Task: estimate the PET-OMat-S (machine-learned potential) result for rhombohedral GeSi13 in R3m, no. 160.
Answer: bulk modulus 85 GPa

Task: estimate the PBEsol result for rock-salt CsH in Fm-3m.
Answer: bulk modulus 10 GPa
In experiments on it, the bulk modulus is 8 GPa (NaCl structure).

Task: estimate the PET-OMat-S (machine-learned potential) result for trigonal Mg6S5Te in P3m1, no. 156.
Answer: bulk modulus 50 GPa

Q: What does PET-OMat-S (machine-learned potential) give for LiCs3BrICl2 in P4/mmm?
A: The bulk modulus is 11 GPa.

Q: What does SevenNet-0 (machine-learned potential) give for TaNbMoP3 in R3?
A: The bulk modulus is 186 GPa.

Q: What does PET-MAD-S 1.6 (machine-learned potential) give for ZrTi3Si4 in Pm?
A: The bulk modulus is 135 GPa.

Task: estimate the SevenNet-l3i5+D3(BJ) (machine-learned potential) result for WMoS2Se2 in Pm.
Answer: bulk modulus 62 GPa

Q: What does rVV10 give for tetragonal SnCuO2 in P4mm, no. 99?
A: The bulk modulus is 40 GPa.

Q: What does PBEsol give for monoclinic Zr3Ti4N7 in C2/m, no. 12?
A: The bulk modulus is 274 GPa.

Q: What does MACE-MPA-0 (machine-learned potential) give for IrNi3Si8 in R-3m?
A: The bulk modulus is 164 GPa.

Task: estimate the SevenNet-l3i5 (machine-learned potential) result for ZrW2TaSi4 in Pm.
Answer: bulk modulus 206 GPa

Q: What does rev-vdW-DF2 give for rhombohedral Cd3ZnSSe3 in R3m, no. 160?
A: The bulk modulus is 52 GPa.

Task: estimate the RPBE result for orthorhombic Mg2Hg3Se5 in Imm2, no. 44.
Answer: bulk modulus 46 GPa

Task: estimate the PET-OMat-S (machine-learned potential) result for tetragonal SrVO2Se in P4/mmm, no. 123.
Answer: bulk modulus 97 GPa

Q: What does spline MEAM (force field) give for R8 Si (remark: doubtful: this method may have relaxed the cell to another structure than the given one)?
A: The bulk modulus is 213 GPa.
Measurements on it find a bulk modulus of 108 GPa (Si-XII (r8), pressure derivative fixed at 5, compression).

Q: What does SevenNet-l3i5 (machine-learned potential) give for CdZnGe2O6 in R3?
A: The bulk modulus is 110 GPa.

Q: What does MACE-MPA-0 (machine-learned potential) give for orthorhombic NiCdZnO3 in Imm2, no. 44?
A: The bulk modulus is 105 GPa.

Task: estimate the LDA result for tetragonal Be5S4Se in I-4m2, no. 119.
Answer: bulk modulus 103 GPa

Task: estimate the rev-vdW-DF2 result for zinc-blende BP in F-43m, no. 216.
Answer: bulk modulus 164 GPa
In experiments on it, the bulk modulus is 173 GPa.

Q: What does MACE-MPA-0 (machine-learned potential) give for rhombohedral Cr3FeO6 in R3, no. 146?
A: The bulk modulus is 135 GPa.

Q: What does SevenNet-0 (machine-learned potential) give for IrRhNiAl3 in P3m1?
A: The bulk modulus is 190 GPa.

Task: estimate the PET-OMat-S (machine-learned potential) result for rhombohedral CdHgS2 in R3m, no. 160.
Answer: bulk modulus 51 GPa

Task: estimate the PBEsol result for PTaO4 in Cmmm.
Answer: bulk modulus 274 GPa

Q: What does PBEsol give for L12 CoNi3 in Pm-3m?
A: The bulk modulus is 228 GPa.